Simulation summary

According to hybrid DFT (HSE06), a neutral O vacancy in LaVO4 in P21/c (O-rich) has an E_f of 4.4 eV.

According to DFT (r2SCAN), the point defect V(N) (q = 0) in SrZn2N2 in P-3m1, trigonal (N-rich chemical potentials) has an E_f of 1.9 eV.

According to DFT (r2SCAN), the point defect V(Co) (q = 0) in Fe3Co4Al in P4/mmm, tetragonal (Co-rich chemical potentials) has an E_f of 2.0 eV.

At the r2SCAN+rVV10 level, the point defect V(Zn) (q = 0) in MgCdZn2O4 in I-42m, tetragonal (Zn-rich chemical potentials) shows an E_f of 6.6 eV.

According to DFT (r2SCAN), the point defect V(Se) (q = 0) in zinc aluminum selenide in I-4, tetragonal (Se-rich chemical potentials) has an E_f of 3.5 eV.

At the r2SCAN+rVV10 level, the point defect V(In) (q = 0) in InGeTe2 in R-3m, rhombohedral (In-rich chemical potentials) shows an E_f of 0.4 eV.

At the r2SCAN+rVV10 level, a neutral Se vacancy in In2Te2Se in Cc (Se-rich) shows an E_f of 2.4 eV.

According to DFT (r2SCAN), the point defect V(O) (q = 0) in potassium zirconate in Pnma, orthorhombic (O-rich chemical potentials) has an E_f of 6.0 eV.

At the DFT (r2SCAN) level, the point defect V(Rh) (q = 0) in Ti3Rh5 in Pbam, orthorhombic (Rh-rich chemical potentials) shows an E_f of 2.0 eV.

According to r2SCAN+rVV10, the point defect V(Te) (q = 0) in K2HgGeTe4 in I-42m, tetragonal (Te-rich chemical potentials) has an E_f of 1.3 eV.

According to r2SCAN+rVV10, the point defect V(Ag) (q = 0) in AgInSeS in I212121, orthorhombic (Ag-rich chemical potentials) has an E_f of 0.8 eV.

At the r2SCAN+rVV10 level, the point defect V(Te) (q = 0) in Pb5Bi2Te8 in P-3m1, trigonal (Te-rich chemical potentials) shows an E_f of 1.9 eV.

At the r2SCAN+rVV10 level, the point defect V(Te) (q = 0) in MgSb2Te4 in R-3m, rhombohedral (Te-rich chemical potentials) shows an E_f of 1.8 eV.

According to DFT (r2SCAN), a neutral Ge vacancy in Hf2GeN in P63/mmc (Ge-rich) has an E_f of 1.7 eV.

According to r2SCAN+rVV10, the point defect V(Sb) (q = 0) in Mg2ScSbO6 in R3, rhombohedral (Sb-rich chemical potentials) has an E_f of 12.2 eV.

At the DFT (r2SCAN) level, the point defect V(O) (q = 0) in NaNdPdO3 in C2/m, monoclinic (O-rich chemical potentials) shows an E_f of 2.8 eV.

At the DFT (r2SCAN) level, the point defect V(Ge) (q = 0) in rutile germania (Ge-rich chemical potentials) shows an E_f of 11.7 eV.

At the r2SCAN+rVV10 level, the point defect V(Te) (q = 0) in AgAlTeSe in I212121, orthorhombic (Te-rich chemical potentials) shows an E_f of 2.6 eV.

At the r2SCAN+rVV10 level, a neutral O vacancy in Cu3Nb2O8 in P-1 (O-rich) shows an E_f of 3.0 eV.

According to DFT (r2SCAN), the point defect V(Tm) (q = 0) in Tm3Ru2Cd in P4/mmm, tetragonal (Tm-rich chemical potentials) has an E_f of 3.4 eV.

According to DFT (r2SCAN), the point defect V(N) (q = 0) in Mg3WN4 in Pmn21, orthorhombic (N-rich chemical potentials) has an E_f of 4.2 eV.

At the DFT (r2SCAN) level, a neutral Al vacancy in LaPt2Al3 in C2/m (Al-rich) shows an E_f of 1.6 eV.

At the r2SCAN+U level, the point defect Vac(Si) (q = 0) in LiVSiO4 in Pnma, orthorhombic (Si-rich chemical potentials) shows an E_f of 5.8 eV.

At the DFT (r2SCAN) level, the point defect V(Se) (q = 0) in Zn3Ga2Se6 in R3, rhombohedral (Se-rich chemical potentials) shows an E_f of 2.6 eV.

At the DFT (r2SCAN) level, the point defect V(Cu) (q = 0) in NdCuS2 in P21/c, monoclinic (Cu-rich chemical potentials) shows an E_f of 0.5 eV.

According to DFT (r2SCAN), a neutral Ca vacancy in CaPd2As2 in I4/mmm (Ca-rich) has an E_f of 3.4 eV.

According to r2SCAN+rVV10, a neutral Te vacancy in Hg3BeTe4 in P-43m (Te-rich) has an E_f of 1.5 eV.

At the r2SCAN+rVV10 level, the point defect V(Mg) (q = 0) in Mg3Al2Se6 in R3, rhombohedral (Mg-rich chemical potentials) shows an E_f of 4.2 eV.

According to r2SCAN+rVV10, the point defect V(Mo) (q = 0) in 2H-molybdenum diselenide (Mo-rich chemical potentials) has an E_f of 6.1 eV.

At the DFT (r2SCAN) level, the point defect V(O) (q = 0) in scheelite hafnium germanate (O-rich chemical potentials) shows an E_f of 4.5 eV.

According to DFT (r2SCAN), the point defect V(Ag) (q = 0) in Ag4CdGe2S7 in Cc, monoclinic (Ag-rich chemical potentials) has an E_f of 0.9 eV.

At the DFT (r2SCAN) level, a neutral O vacancy in Ti2AlO in P63/mmc (O-rich) shows an E_f of 5.6 eV.